ordered Hf₃.₅Zr₀.₅N₃ (space group Pm), neutral O at an interstitial site, pure-element reservoirs, 28-atom supercell; DFT (PBEsol); formation energy -4.96 eV
TaNb₂W₄Mo (space group Pmmm), neutral W-on-Mo antisite defect, pure-element reservoirs, 32-atom supercell; HSE06 hybrid DFT (remark: doubtful: it includes the strain energy of another functional's geometry); formation energy 0.13 eV
Mg₆La₂Si₃ (space group P31m), neutral vacancy on the La sublattice, pure-element reservoirs, 66-atom supercell; vdW-DF2 (remark: doubtful: it includes the strain energy of another functional's geometry); formation energy 2.86 eV
ScPd₁₄Ag (space group P4/mmm), neutral Sc-on-Pd antisite defect (site 3 of 5), pure-element reservoirs, 32-atom supercell; BEEF-vdW (remark: doubtful: it includes the strain energy of another functional's geometry); formation energy -3.17 eV
In₆As₅Sb (space group C2), neutral In-on-As antisite defect (site 4 of 5), pure-element reservoirs, 36-atom supercell; DFT (PBEsol); formation energy 1.78 eV
ordered In₀.₅Ga₀.₅BN₂ (space group I-42m), neutral vacancy on the N sublattice, pure-element reservoirs, 32-atom supercell; r2SCAN meta-GGA; formation energy 2.01 eV
Ag₂Zn₅Al (space group I4/mmm), neutral vacancy on the Zn sublattice (next to 4 Ag and 8 Zn), pure-element reservoirs, 32-atom supercell; r2SCAN meta-GGA; formation energy 0.19 eV
Sc₃Ru₃Ge₂Si (space group P-62m), neutral vacancy on the Ru sublattice, pure-element reservoirs, 27-atom supercell; rev-vdW-DF2 (remark: doubtful: it includes the strain energy of another functional's geometry); formation energy 2.23 eV
Mg₃PdGa₂Al₃ (space group P31m), neutral vacancy on the Mg sublattice, pure-element reservoirs, 27-atom supercell; WC (remark: doubtful: it includes the strain energy of another functional's geometry); formation energy 1.49 eV
Ca₂Rh₃NiGa₄ (space group P-4m2), neutral Ca self-interstitial, pure-element reservoirs, 30-atom supercell; rMS-RPBEl (remark: doubtful: it includes the strain energy of another functional's geometry); formation energy 3.74 eV
Sn2SiGeO8 (space group C2), neutral Ge-on-Sn antisite, 24-atom cell, from the pure elements; r2SCAN meta-GGA (remark: doubtful); formation energy -0.85 eV
BeZnSe₂ (space group Pmc2₁), neutral vacancy on the Se sublattice (site 2 of 2), pure-element reservoirs, 32-atom supercell; HSE06 hybrid DFT; formation energy 3.70 eV
ordered Ta₀.₅Nb₀.₅Mo₂P₃ (space group P-6m2), neutral Mo-on-Ta antisite defect, pure-element reservoirs, 48-atom supercell; SevenNet-l3i5 (machine-learned potential); formation energy 0.77 eV
Ta₆WC₇ (space group P-1), neutral H at an interstitial site, pure-element reservoirs, 42-atom supercell; MACE-MPA-0 (machine-learned potential); formation energy 1.44 eV
Ga3Al5N7As (space group Cm), neutral Li interstitial, 32-atom cell, from the pure elements; BLYP (remark: doubtful: it includes the strain energy of another functional's geometry); formation energy 1.98 eV
Sc4Co3Ga (space group P4/mmm), neutral Co vacancy (site 1 of 2), 32-atom cell, from the pure elements; r2SCAN meta-GGA (remark: doubtful); formation energy 1.42 eV